Cs2InBr5 (space group P4/mmm)
functional: hybrid DFT (HSE06)
formation energy: -1.55 eV/atom

PtK2RbO4 (space group I-4m2, #119), (100) surface plane, film thickness 9.5 Å
functional: DFT (PBEsol)
work function: 4.46 eV

Pt2Mg3Ba2 (space group C2/m, #12), (110) surface plane, film thickness 8.0 Å
functional: DFT (r2SCAN)
density of states within about 0.2 eV of the Fermi level: 0.452 states/eV per atom

KP (space group P212121), (100) surface, 12.0 Å film
functional: HISS
electron affinity: 2.50 eV